DFT results

At the r2SCAN level, the Al2 Rh1 Sr1 (010) surface in Cmcm, #63 shows a surface energy of 0.80 J/m². At the r2SCAN level, the Ba1 Ca4 Cu2 N4 (001) surface in P4/ncc, #130 shows a surface energy of 0.82 J/m². At the r2SCAN level, the (102) surface of YMoN2 in Pnma shows a surface energy of 2.03 J/m². According to r2SCAN, the (21-31) surface of Ni13Pd3B in R-3m has a surface energy of 2.12 J/m². At the r2SCAN level, the Mg1 O8 Ti1 V2 (11-2) surface in C2/m, #12 shows a surface energy of 0.54 J/m². According to PBEsol, the O1 Sn1 Ti8 (001) surface in C222_1, #20 has a surface energy of 1.94 J/m². At the r2SCAN+rVV10 level, the zinc titanium nitride (11-1) surface in Cc, #9 shows a surface energy of 1.97 J/m². At the r2SCAN+D4 level, the Ge1 H2 O6 Te1 (-111) surface in P1, #1 shows a surface energy of 0.55 J/m².